formula  symmetry  system  method  result
HfZrO4  Cmmm  Y on Hf's site  DD-RSH-CAM  nearest-neighbor Y-O distance (charge state +1) 2.11 Å; Y dopant offset from the lattice site at q = +1 0.38 Å; nearest-neighbor Y-O distance (charge state 0) 2.16 Å; Y dopant offset from the lattice site at q = 0 0.15 Å; nearest-neighbor Y-O distance (charge state -1) 2.21 Å; Y dopant offset from the lattice site at q = -1 0.01 Å
tetragonal PbTiO3  P4mm  Y on Pb's site  DFT (r2SCAN)  nearest-neighbor Y-O distance (charge state 0) 2.32 Å; Y dopant offset from the lattice site at q = 0 0.21 Å